DFT results

In experiments on BF4Rb (Pnma), the refractive index is 1.333 (at 589 nm). At the DFT (PBE) level, BF₄Rb (P4/mbm, No. 127) shows a lowest optical phonon at the zone centre (negative if imaginary) of -800.0 cm⁻¹, a mean electronic relative permittivity of 2.317, a long-wavelength refractive index (mean over directions) of 1.522 and a birefringence (extraordinary less ordinary index) of -0.059.